First-principles data

crystal & case & method & remark & result \\
\hline
AlN & $\mathrm{Mg_{Al}}$–$\mathrm{Be_{Al}}$ complex, charge 0, spin 1, about C1 symmetry, nucleus: Be with 3 N at 1.68 to 1.70 Å, part of the defect, 2.58 Å from the atom with the most spin & HSE06 & - & isotropic ⁹Be hyperfine coupling a 3.47 MHz; axial ⁹Be hyperfine coupling b (A∥ = a + 2b) -0.43 MHz; quadrupole coupling eQVzz/h of ⁹Be 2.03 MHz; field-gradient asymmetry η 0.32; net spin on the atom (in its Voronoi cell) 0.005 electrons; net s spin on the atom (in its PAW sphere) -0.005 electrons \\
hexagonal BN & $\mathrm{V_{N}}$–$\mathrm{Be_{B}}$ complex, at the measured lattice, charge +1, spin 1/2, about Cs symmetry, nucleus: Be with 3 N at 1.56 to 1.92 Å, part of the defect, 3.0 Å from the atom with the most spin & DD-PBE0 on HSE06 geometries & this charge is never the stable one & isotropic ⁹Be hyperfine coupling a 0.97 MHz; axial ⁹Be hyperfine coupling b (A∥ = a + 2b) -0.82 MHz; net spin on the atom (in its Voronoi cell) 0.059 electrons \\
monoclinic Ga$_{2}$O$_{3}$ & $\mathrm{H_{i}}$–$\mathrm{Be_{Ga}}$ complex, charge +1, spin 1/2, on the Ga site with 4 O at a mean 1.84 Å, about C1 symmetry, nucleus: Be with 4 O at 1.58 to 1.79 Å, part of the defect, 1.73 Å from the atom with the most spin & PBEsol on HSE06 geometries & - & isotropic ⁹Be hyperfine coupling a 1.90 MHz; axial ⁹Be hyperfine coupling b (A∥ = a + 2b) -0.87 MHz; quadrupole coupling eQVzz/h of ⁹Be -0.75 MHz; net spin on the atom (in its Voronoi cell) -0.004 electrons \\